DFT results

Q: What does r2SCAN meta-GGA give for the (10-10) hexagonal Sc-Fe-Al compound Sc₂Fe₃Al surface in P6₃/mmc, No. 194 (8.6 Å film)?
A: The calculated bandgap energy is 0.0 eV.

Task: estimate the vdW-DF3-opt2 result for Li2Nb2Se3S in P3m1.
Answer: calculated bandgap energy 0.6 eV

Task: estimate the sX-LDA result for the (100) tetragonal Ag1 As1 Li2 S4 surface in I-42m, No. 121 (5.5 Å film).
Answer: calculated bandgap energy 2.8 eV

Task: estimate the mBEEF result for hexagonal ordered Ta₀.₅Nb₁.₅CN in P-6m2, No. 187.
Answer: calculated bandgap energy 0.0 eV

Task: estimate the HSE03 result for A15 V3Pt in Pm-3n.
Answer: calculated bandgap energy 0.0 eV
In experiments on V3Pt (Pm-3n), the band gap is 0 eV (A15, a metal, no gap).

Task: estimate the HSE06 hybrid DFT result for the (11-20) surface of GeSi6C in R3m (3.7 Å film).
Answer: calculated bandgap energy 1.1 eV

Q: What does DFT (PBEsol) give for Cs2GeF2Br3Cl in Fmm2?
A: The calculated bandgap energy is 2.1 eV.

Task: estimate the HSEsol result for the (001) orthorhombic Ni-Au-Ga compound Ni₂AuGa surface in Pmma, No. 51 (12.3 Å film).
Answer: calculated bandgap energy 0.0 eV